InBi2SbTe6, two-dimensional crystal
functional: optB88-vdW
remark: doubtful
ionisation energy: 5.25 eV